{"formula": "Pt₃TeS₂Se₃", "sg": "P3m1", "case": "neutral selenium self-interstitial, 36-atom host supercell", "xc": "r²SCAN+D3(BJ)", "remark": "doubtful: the result may have an error that comes from the set-up or the analysis", "largest displacement magnitude among host-lattice atoms [Å]": 1.737}
{"formula": "Ga₉NAs₈", "sg": "P31m", "case": "neutral hydrogen at an interstitial site, 36-atom host supercell", "xc": "r²SCAN", "largest displacement magnitude among host-lattice atoms [Å]": 0.623}
{"formula": "InAuCuBi", "sg": "P3m1", "case": "neutral carbon at an interstitial site, 36-atom host supercell", "xc": "r²SCAN", "largest displacement magnitude among host-lattice atoms [Å]": 0.731}
{"formula": "Ca₆LaTe₈", "sg": "I4/mmm", "case": "neutral lanthanum self-interstitial, 30-atom host supercell", "xc": "r²SCAN", "largest displacement magnitude among host-lattice atoms [Å]": 0.098}